{"formula": "Sr3VN3", "sg": "Cmcm", "case": "at 300 K", "xc": "r2SCAN", "third-order force as a percentage of the second-order force for classical thermal displacements": 16, "100 × τ_4ph⁻¹/τ_total⁻¹ for heat-carrying modes": 13, "tunnelling contribution as a percentage of thermal conductivity": 6}
{"formula": "platinum ditelluride", "sg": "P-3m1", "xc": "PBEsol + SOC", "resistivity at room temperature with current parallel to a [μΩ cm]": 20, "ρ_c(300 K) [μΩ cm]": 24}
{"formula": "NaNd2OsO6 (sodium neodymium osmium oxide)", "sg": "P2_1/c", "xc": "r2SCAN", "per-axis rms displacement of Na atoms from equilibrium at 298 K [Å]": 0.086, "per-axis rms displacement of Nd atoms from equilibrium at 298 K [Å]": 0.074, "per-axis rms displacement of Os atoms from equilibrium at 298 K [Å]": 0.058, "per-axis rms displacement of O atoms from equilibrium at 298 K [Å]": 0.086}
{"formula": "BiMnInO6 (bismuth manganese indium oxide)", "sg": "P-31c", "xc": "r²SCAN+U", "highest phonon frequency ω_max [cm⁻¹]": 679, "DOS-weighted average phonon frequency ω_av [cm⁻¹]": 369, "Debye characteristic temperature from the first moment of the phonon spectrum [K]": 708, "maximum phonon gap [cm⁻¹]": 57, "ZPE [meV/atom]": 68.6, "isochoric specific heat capacity (298 K) [J/g·K]": 0.356}
{"formula": "NiAs-type barium monoxide", "xc": "r2SCAN", "temperature coefficient of the band gap at room temperature [meV/K]": -0.29, "zero-point motion correction to the bandgap [meV]": -274, "E_g(300 K) − E_g(static lattice) [meV]": -295, "E_g(300 K) − E_g(0 K) [meV]": -21, "average electronic dielectric constant": 4.20, "experiment": "BaO (Fm-3m): electronic permittivity 3.9 (from n squared)"}
{"formula": "Tb3Au3Sb4 (terbium gold antimonide)", "sg": "I-43d", "case": "at 300 kelvin", "xc": "r2SCAN", "phonon frequency at 50% of cumulative κ_lat (grain size 100 nm) [cm⁻¹]": 32, "phonon frequency at 90% of cumulative κ_lat (grain size 100 nm) [cm⁻¹]": 88}
{"formula": "CaMgSi2P4", "sg": "I-4", "xc": "r2SCAN", "remark": "without LO-TO splitting", "maximum zone-center phonon frequency (no LO-TO splitting) [cm⁻¹]": 509}
{"formula": "Ag3Cu3P2S8", "sg": "P1", "xc": "r2SCAN", "per-axis rms displacement of Ag atoms from equilibrium at 0 K [Å]": 0.054, "per-axis rms displacement of Cu atoms from equilibrium at 0 K [Å]": 0.055, "per-axis rms displacement of P atoms from equilibrium at 0 K [Å]": 0.046, "per-axis rms displacement of S atoms from equilibrium at 0 K [Å]": 0.052}
{"formula": "NdHo3S6 (neodymium holmium sulfide)", "sg": "P2_1/m", "xc": "r2SCAN", "electronic dielectric constant": 6.36, "ionic part of the relative permittivity": 9.26, "refractive index": 2.52, "birefringence": 0.043, "electronic zero-frequency reflectivity R(0)": 0.187, "α_el [Å³ per formula unit]": 35.8}
{"formula": "NaCl-type cesium fluoride", "xc": "r2SCAN", "avg. on-site spring constant k of Cs [N/m]": 34, "avg. on-site spring constant k of F [N/m]": 27}
{"formula": "cubic spinel zinc germanate", "xc": "r2SCAN", "band center of the strongest IR absorption [cm⁻¹]": 635, "band strength A of the most intense IR absorption [km/mol]": 2110, "combined IR intensity of all vibrational modes [km/mol]": 4416, "highest infrared-active longitudinal optical mode frequency [cm⁻¹]": 753}
{"formula": "Cs2NaVCl6 (cesium sodium vanadium chloride)", "sg": "Fm-3m", "xc": "r²SCAN+U+rVV10", "per-axis rms displacement of Cs atoms from equilibrium at 298 K [Å]": 0.143, "per-axis rms displacement of Na atoms from equilibrium at 298 K [Å]": 0.130, "per-axis rms displacement of V atoms from equilibrium at 298 K [Å]": 0.101, "per-axis rms displacement of Cl atoms from equilibrium at 298 K [Å]": 0.141}
{"formula": "Bi2Ge2Te5", "sg": "R3m", "case": "at 300 kelvin", "xc": "r²SCAN+rVV10", "phonon frequency at 50% of cumulative κ_lat (grain size 100 nm) [cm⁻¹]": 42, "phonon frequency at 90% of cumulative κ_lat (grain size 100 nm) [cm⁻¹]": 91}
{"formula": "NaHg2O2I", "sg": "P6222", "xc": "r2SCAN", "electron-phonon contribution to the band gap temperature coefficient at room temperature (fixed lattice) [meV/K]": -0.66, "band gap ZPR at fixed lattice parameters [meV]": -161, "explicit electron-phonon contribution to the E_g shift at room temperature (zero-point plus thermal) [meV]": -309}
{"formula": "barium magnesium niobate", "sg": "P-3m1", "case": "holes", "xc": "r²SCAN + SOC", "(S²σ/τ)_max at room temperature [×10¹⁰ W/(m K² s)]": 34, "(S²σ/τ)_max at T = 600 K [×10¹⁰ W/(m K² s)]": 53, "(S²σ/τ)_max at T = 900 K [×10¹⁰ W/(m K² s)]": 61}
{"formula": "AgCuHgSnTe4", "sg": "I-4", "case": "n-type carriers", "xc": "r²SCAN + SOC", "remark": "The undoped crystal's own electrons and holes change the coefficient by 10 μV/K or more up to 10¹⁹ per cm³ at 300 K, up to 10²⁰ at 600 K and up to 10²⁰ at 900 K, and the second set's often at heavier doping and lower temperature too. Those values hang on the overlap, and on giving electrons and holes the same relaxation time. r2SCAN can close a real gap. HSE06 gives these bands a gap of 0.11 eV", "Seebeck coefficient S at T = 600 K and doping concentration 1e+18 cm⁻³ [μV/K]": -28, "Seebeck coefficient S at T = 600 K and doping concentration 1e+19 cm⁻³ [μV/K]": -33, "Seebeck coefficient S at T = 600 K and doping concentration 1e+20 cm⁻³ [μV/K]": -69, "Seebeck coefficient S at T = 600 K and doping concentration 1e+21 cm⁻³ [μV/K]": -32}